DFT results

formula; symmetry; case; theory; remark; result
Y2AgSe(110); Cmcm; 7.8 Å film; optPBE-vdW; -; D(E) averaged from about 0.2 eV below to about 0.2 eV above EF 0.954 states/eV per atom
MnFe3PtPd; -; (110)-oriented slab, about 8 Å thick (on the ordered crystal's own axes); r2SCAN meta-GGA; -; "D(E) averaged from about 0.2 eV below to about 0.2 eV above EF 0.594 states/eV per atom; DOS spin polarization near EF -49.73 %; largest on-site spin moment 4.085 Bohr magnetons"
Fe2Co2Pd; -; (101)-oriented slab, about 11 Å thick (on the ordered crystal's own axes); r2SCAN meta-GGA; -; "D(E) averaged from about 0.2 eV below to about 0.2 eV above EF 0.589 states/eV per atom; DOS spin polarization near EF -57.13 %; largest on-site spin moment 3.162 Bohr magnetons"
La4PdZn(101); P4/mcc; 4.7 Å film; r2SCAN meta-GGA; -; D(E) averaged from about 0.2 eV below to about 0.2 eV above EF 1.291 states/eV per atom
Mn5Ge; -; (100)-oriented slab, about 7 Å thick, with Cu for the outermost Mn; GGA-PBEsol; doubtful: the cells may be in different spin or electronic states, so their differences needn't come from the stated change; "D(E) averaged from about 0.2 eV below to about 0.2 eV above EF 0.736 states/eV per atom; DOS spin polarization near EF -2.44 %; largest on-site spin moment 3.533 Bohr magnetons"
ScHfN(11-20); P3m1; 8.0 Å film; rMS-RPBEl; -; D(E) averaged from about 0.2 eV below to about 0.2 eV above EF 0.793 states/eV per atom
ScTaRuFe(110); F-43m; 6.6 Å film; DFT-LDA; -; "D(E) averaged from about 0.2 eV below to about 0.2 eV above EF 1.073 states/eV per atom; DOS spin polarization near EF -22.50 %; largest on-site spin moment 0.862 Bohr magnetons"
Ti4IrAu(110); P4/mmm; 4.3 Å film; r2SCAN meta-GGA; -; D(E) averaged from about 0.2 eV below to about 0.2 eV above EF 1.585 states/eV per atom
Cs2TcBr6(110); Fm-3m; 14.8 Å film; HISS; doubtful: the average over energy may be far from the value at the Fermi level itself, and can even change the other way; D(E) averaged from about 0.2 eV below to about 0.2 eV above EF 0.541 states/eV per atom
Co2Ni2GeSi3(110); Fmm2; 8.8 Å film; DFT-LDA; -; "D(E) averaged from about 0.2 eV below to about 0.2 eV above EF 0.617 states/eV per atom; largest on-site spin moment 0.000 Bohr magnetons"
V2O3; C2/m; -; GGA-PBEsol; -; D(E) averaged from about 0.2 eV below to about 0.2 eV above EF 0.637 states/eV per atom
Ti5NiGa4; P4/mmm; -; GGA-PBEsol; -; D(E) averaged from about 0.2 eV below to about 0.2 eV above EF 0.771 states/eV per atom
NbV3Te8; R-3m; 2D sheet, 2 layers; rVV10; -; "D(E) averaged from about 0.2 eV below to about 0.2 eV above EF 0.374 states/eV per atom; DOS spin polarization near EF -15.53 %; largest on-site spin moment 1.391 Bohr magnetons"
ZrTe3; P21/m; 2D sheet, 1 layer; DFT-LDA; -; D(E) averaged from about 0.2 eV below to about 0.2 eV above EF 0.312 states/eV per atom
TaMoAs2(10-10); P-3m1; 8.6 Å film; MS-PBEl; -; D(E) averaged from about 0.2 eV below to about 0.2 eV above EF 0.761 states/eV per atom
ZrTiZnGa; I-4m2; -; HSE06 hybrid DFT; -; "D(E) averaged from about 0.2 eV below to about 0.2 eV above EF 0.620 states/eV per atom; Fermi-surface average of vF 3.770 10⁵ m/s"